DFT results

## gas-phase dissociative electron attachment e⁻ + AsH2(NHMe) → AsH(NHMe)⁻ + H
B2GP-PLYP-D3(BJ)//ωB97X-D3(BJ) results
remark: not checked against measurements
0 K thermochemical threshold energy: 2.02 eV

## the gas-phase dissociative ionization e⁻ + GeF2Cl2 → GeF2Cl + Cl⁺ + 2 e⁻
B2GP-PLYP-D3(BJ)//ωB97X-D3(BJ) results
remark: not checked against measurements
0 K thermochemical threshold energy: 16.79 eV

## the gas-phase dissociative ionization e⁻ + SbHCl → SbCl⁺ + H + 2 e⁻
ωB97M-V//ωB97X-D3(BJ) results
remark: not checked against measurements
0 K thermochemical threshold energy: 10.87 eV

## the gas-phase dissociative electron attachment e⁻ + SnF4(thf) → SnF4⁻ + THF, thf: tetrahydrofuran
B2GP-PLYP-D3(BJ)//ωB97X-D3(BJ) results
remark: not checked against measurements
0 K thermochemical threshold energy: -1.36 eV

## the gas-phase dissociative electron attachment e⁻ + Mo(acac) → Mo + acac⁻, acac: acetylacetonato
ωB97M-V//ωB97X-D3(BJ) results
remark: not checked against measurements; a ground state's spin is unsure
0 K thermochemical threshold energy: 0.42 eV

## gas-phase dissociative electron attachment e⁻ + Hf(NH2)2(NMe2) → Hf(NH2)(NMe2) + NH2⁻
PBE0-D3(BJ)//ωB97X-D3(BJ) results
remark: not checked against measurements
0 K thermochemical threshold energy: 3.82 eV

## gas-phase dissociative ionization e⁻ + Mo(NtBu)2H → Mo(NtBu)H + NtBu⁺ (rearranged) + 2 e⁻
PBE0-D3(BJ)//ωB97X-D3(BJ) results
remark: not checked against measurements; the double hybrid and the other functionals disagree
0 K thermochemical threshold energy: 10.56 eV

## gas-phase dissociative ionization e⁻ + InMe2(CH2tBu) → InMe(CH2tBu)⁺ + CH3 + 2 e⁻
PBE0-D3(BJ)//ωB97X-D3(BJ) results
remark: not checked against measurements
0 K thermochemical threshold energy: 8.10 eV

## dissociative attachment process e + RuI2(CO) → I + RuI(CO)⁻ in the gas phase
PBE0-D3(BJ)//ωB97X-D3(BJ) results
remark: not checked against measurements
0 K thermochemical threshold energy: -0.08 eV

## the gas-phase dissociative ionization e⁻ + WI2 → WI + I⁺ + 2 e⁻
CCSD(T)//ωB97X-D3(BJ) results
remark: not checked against measurements; includes a large, rough spin-orbit shift
0 K thermochemical threshold energy: 13.40 eV

## gas-phase dissociative electron attachment e⁻ + BH2(NHMe) → BH2 + NHMe⁻
CCSD(T)//ωB97X-D3(BJ) results
remark: not checked against measurements
0 K thermochemical threshold energy: 5.42 eV

## gas-phase dissociative electron attachment e⁻ + RhMeF → RhF + CH3⁻
ωB97M-V//ωB97X-D3(BJ) results
remark: not checked against measurements
0 K thermochemical threshold energy: 2.04 eV